DFT (r2SCAN) gives rhombohedral UCdO4 (#166) (+1.5% biaxial strain in the (0001) plane) an ε_⊥ (normal to the (0001) plane) of -1.970 %.